DFT results

1. monoclinic CdCu2SiSe3S (Cm): HSEsol theoretical least direct gap 1.71 eV, theoretical band gap with spin-orbit coupling 1.66 eV, density 5.29 g/cm³, energy above competing phases 5 meV/atom